amorphous InGaZnO4 (cooled at 270 K/ps), H atom (of a hydroxyl; nearest O at 1.027 and 1.53 Å; its O has Zn at 2.09 Å (which has 4 O), In at 2.18 Å (5 O), In at 2.23 Å (5 O)) at interstitial H (charge +1; as a hydroxyl; nearest metals In at 2.4 Å, In at 2.6 Å, Zn at 2.8 Å, Zn at 2.8 Å and Ga at 2.8 Å); r2SCAN (remark: such values missed their lab check, which had only other elements; a learned potential made the glass); quadrupole coupling C_Q of ²H: 0.142 MHz; field-gradient asymmetry η: 0.09
α-quartz SiO2 in P3221, Al on Si's site next to N on O's site, charge 0, spin 1, about C1 symmetry, nucleus: Si with 3 O at 1.59 Å and 1 N at 1.77 Å, 1.77 Å from the atom with the most spin; r²SCAN on HSE06 geometries; net spin on the atom (in its Voronoi cell): 0.001 electrons
amorphous HfO₂ surface bearing 6.7 OH groups per nm², reaction [C5H7O2]* + Hf(NMe2)4 → NMe2* + [C5H7O2]Hf(NMe2)3* (Hf(NMe2)4 = tetrakis(dimethylamido)hafnium) at a full inhibitor layer of acetylacetone (enol) (bound by Hacac + OH* → C5H7O2* + H2O; 3.3 per nm²), less one molecule per cell,, 1.19 nm² cell, gas at 10 Pa; transition-state theory on optB88-vdW//r²SCAN+rVV10 (remark: not checked against measurements; from a constrained structure, not a true saddle; one patch of a glass that a learned potential made; other bonds change too; the constraint may raise the top; the product can fall back, so it assumes a further step that takes 1 s; with estimated vibrations); log10 of the net rate per site in s⁻¹, ignoring competing reactions (150 °C): -19.0; log10 of the net rate per site in s⁻¹, ignoring competing reactions (250 °C): -18.8; log10 of the net rate per site in s⁻¹, ignoring competing reactions (350 °C): -19.1
the reaction HN(CH3)2* → N(CH3)2* + H* on Mo(111); rev-vdW-DF2; N-H distance in the transition state (breaking bond): 1.43 Å; magnitude of the transition state's imaginary frequency (rigid slab): 1127 cm-1; net Bader charge on the adsorbate in the transition state: -0.34 e; zero-point correction to the forward barrier: -0.22 eV